{"formula": "interstitial H near the interface of HfO2/SiO2 on Si(110)", "case": "0.1 Å into the Si from interface 1, the upper (110) face of Si against SiO2, bonded to 1 O at charge +1, bonded to 1 Si at charge -1, Fermi level at the VBM of Si, against H2 molecules", "xc": "HSE", "remark": "one site in one model; its rebonding leaves an atom further out short of a bond; not checked against measurements", "formation energy for a defect charge of 0 [eV]": 1.19}
{"formula": "SiH3 adsorbed on Mo(321) precovered with 5.4 Si per nm²", "case": "1.11 nm² cell", "xc": "optB88-vdW//rev-vdW-DF2", "remark": "the same calculation in rev-vdW-DF2 missed its lab check on clean surfaces; an adsorbed state may be short-lived", "formation energy referenced to gas-phase SiH4 and H2 [eV]": -1.71, "adsorption energy relative to that on the clean surface (positive = destabilized) [eV]": 0.53}
{"formula": "Zr(CH3CH(CH2)CH3)Cp2Cl adsorbed on Al-terminated D023-ZrAl3(110)", "xc": "optB88-vdW//rev-vdW-DF2", "remark": "the same calculation in rev-vdW-DF2 missed its lab check", "formation energy relative to Zr(s), CH4(g), HCl(g) and H2(g) [eV]": 9.24}
{"formula": "O interstitial at the SiO2/Si0.5Ge0.5(001) interface (Si0.5Ge0.5 strained to Si)", "case": "0.4 Å into the Si0.5Ge0.5 from interface 1, bonded to 1 Ge + 1 Si at charge 0, Fermi level at the VBM of Si0.5Ge0.5, against O2 molecules", "xc": "HSE", "remark": "one site in one model; includes a wider rearrangement of the stack; not checked against measurements", "formation energy for a defect charge of 0 [eV]": -2.77}